compound  space group  system  theory  remark  result  expt.
Pd₁₂SnBiAs₂  P2/m, monoclinic  -  DFT (PBEsol)  doubtful: the cell and its end members may not have kept one structure  mixing energy relative to Pd₆BiAs and Pd₆SnAs in the R-3m structure 4.613 meV atom⁻¹  -
Hg₂ZnS₃(1 0 0) surface  Cmc2₁, orthorhombic  slab thickness = 12.1 Å  PBEsol+SOC  -  VBM depth below vacuum 5.72 eV  -
TaMo₄S₆Se₄  Cm, monoclinic  -  DFT (r2SCAN)  -  DOS within ~0.4 eV of EF 0.231 states/eV per atom  -
Pt3TiTeSe7  Cm  sheet, 1 layer  HSE06+D3(BJ)  doubtful: it includes the strain energy of another functional's geometry  heat of formation -0.42 eV per atom  -
HfTi₄Mo₃Si₈  Pmm2, orthorhombic  -  hybrid DFT (HSE06)  -  DOS within ~0.4 eV of EF 0.376 states/eV per atom  -
InAl₂P₂As(0 1 0) surface  Cm, monoclinic  slab thickness = 6.0 Å  MVS  -  VBM depth below vacuum 5.89 eV  -
CsCl-type LaTl  Pm-3m, cubic  neutral interstitial B atom (Bᵢ), 32-atom host supercell  DFT (PBEsol)  -  DOS within ~0.4 eV of EF 0.874 states/eV per atom  -
FePS  P21/c  Si substituting for P, 6.25% Si  OFR2  -  computed largest gap near EF 0.540 eV; computed gap between the highest occupied and lowest unoccupied levels 0.000 eV  undoped FePS (arsenopyrite type, P21/c): band gap = 0.25 eV (ceramic, thermal gap, from resistivity above 500 K, resistivity vs temperature)
ordered Mg₀.₅Zn₀.₅Zr₂  P4/mmm, tetragonal  -  DFT (LDA)  -  DOS within ~0.4 eV of EF 0.965 states/eV per atom  -
CuSiO₃ (copper(II) metasilicate)  P2₁/m, monoclinic  Sn replacing Cu (Sn_Cu), 1 of 6 replaced  LDA+U  not the ground state  net magnetic moment of the simulation cell (spin only) 3 μB; largest local spin magnetic moment μ_spin 0.505 μB  -
ordered KTa₀.₅Nb₀.₅O₃  Cm, monoclinic  neutral vacant O site (Va_O) (site 2 of 4), 30-atom cell, chemical potentials of the pure elements  SOGGA  doubtful: it includes the strain energy of another functional's geometry  ΔEf 5.74 eV  -
YZr2Zn9  C2/m  Nb substituting for Zr, 1 in 6  DFT (r2SCAN)  -  unit-cell edge length a 9.060 Å; lattice constant b 5.228 Å; cell length c 8.818 Å; ⟨dNN⟩ (dopant site, 16-fold coordination) 3.054 Å; ΔV/V (per-atom volumes) -1.006 %  -